Cr (chromium) [Im-3m]
functional: LDA
remark: doubtful
mean density of states in a window of roughly ±0.4 eV centred on EF: 0.725 states/eV per atom

CoNiSi4 [P4/mmm]
functional: TPSS
mean density of states in a window of roughly ±0.4 eV centred on EF: 0.208 states/eV per atom

LiCa [P4/mmm]
functional: r²SCAN
mean density of states in a window of roughly ±0.4 eV centred on EF: 0.852 states/eV per atom

hexagonal close-packed lithium
functional: GGA-PBEsol
mean density of states in a window of roughly ±0.4 eV centred on EF: 0.481 states/eV per atom

YTi3N4 [Pm-3m]
functional: GGA-PBE
mean density of states in a window of roughly ±0.4 eV centred on EF: 0.425 states/eV per atom
Hill-averaged shear modulus GH: 158.6 GPa
VRH Young's modulus: 386.8 GPa
highest Γ-point phonon frequency of the simulation cell: 679.7 cm-1
energy of mixing ΔE_mix (reference states: YN and TiN, both in space group Fm-3m): 225.6 meV/atom
isotropic Poisson ratio (VRH): 0.220

NaCl-type yttrium arsenide
functional: GGA-PBEsol
remark: doubtful
mean density of states in a window of roughly ±0.4 eV centred on EF: 0.108 states/eV per atom

Sc2SN [P4/mmm]
functional: rSCAN
remark: doubtful
mean density of states in a window of roughly ±0.4 eV centred on EF: 0.256 states/eV per atom

Ga [Cmce]
functional: GGA-PBEsol
mean density of states in a window of roughly ±0.4 eV centred on EF: 0.228 states/eV per atom

TaMo [P4/nmm], 4:4 superlattice
functional: GGA-PBE
mean density of states in a window of roughly ±0.4 eV centred on EF: 0.724 states/eV per atom

CaPd2P2 [Fmmm]
functional: LDA
mean density of states in a window of roughly ±0.4 eV centred on EF: 0.368 states/eV per atom

pyrite-type gold diantimonide
functional: LDA (VWN)
mean density of states in a window of roughly ±0.4 eV centred on EF: 0.410 states/eV per atom

Co3RuAl4 [Im-3m]
functional: GGA-PBEsol
mean density of states in a window of roughly ±0.4 eV centred on EF: 0.368 states/eV per atom
Hill-averaged shear modulus GH: 132.2 GPa
VRH Young's modulus: 325.2 GPa
highest Γ-point phonon frequency of the simulation cell: 424.6 cm-1
energy of mixing ΔE_mix (reference states: RuAl and CoAl, both in space group Pm-3m): -11.07 meV/atom
isotropic Poisson ratio (VRH): 0.230

bismuth-V
functional: GGA-PBEsol
mean density of states in a window of roughly ±0.4 eV centred on EF: 0.644 states/eV per atom
total energy with respect to the R-3m structure: 85.17 meV/atom

Nb [Im-3m]
functional: GGA-PBEsol
mean density of states in a window of roughly ±0.4 eV centred on EF: 1.334 states/eV per atom

cubic zirconium carbide
functional: r²SCAN
mean density of states in a window of roughly ±0.4 eV centred on EF: 0.143 states/eV per atom
Drude ħω_p (rms average over x, y and z): 3.220 eV
product of resistivity and electron mean free path, averaged over directions: 32.36 10⁻¹⁶ Ω m²

ZrTiC2 [P4/mmm], 1 + 1 superlattice
functional: revPBE
mean density of states in a window of roughly ±0.4 eV centred on EF: 0.165 states/eV per atom